Within r2SCAN meta-GGA, monoclinic Hf₄N₃ in C2/m (-3% biaxial strain in the (001) plane) is found to have a near-Fermi-level density of states (DOS, window half-width ≈ 0.2 eV) of 0.336 states/eV per atom, a strain energy Es of 33.26 meV atom⁻¹ and an average in-plane stress (σxx + σyy)/2 (tensile > 0) of -13.93 GPa.